Computed values

TiNBr3 on N/Ti-terminated TiN(100)
functional: rev-vdW-DF2
nearest surface N distance from adsorbate Ti: 2.00 Å
minimum Ti-Ti bond length between adsorbate and surface: 2.77 Å
nearest surface Ti distance from adsorbate Br: 2.65 Å
nearest surface Ti distance from adsorbate N: 1.83 Å
length of the longest Ti-Br bond within the adsorbed species: 2.74 Å
r(Ti–N) within the adsorbate: 1.76 Å